Calculated properties

We ran DFT (r2SCAN) on TaSi2 in P6222 (C40 structure, in shear on (0001) along [-12-10], other stresses relaxed) and found that its shear modulus G at small strain is 151 GPa.
When CuI in F-43m (in shear on (111) along [1-10], other stresses relaxed) is calculated with DFT (r2SCAN), the shear modulus G at small strain is 11.5 GPa.
We ran DFT (r2SCAN) on In in I4/mmm (body-centred tetragonal structure, in shear on (011) along [11-1], other stresses relaxed) (remark: in r2SCAN the structure is unstable, or nearly so, even before it's strained) and found that its shear modulus G at small strain is 4.7 GPa.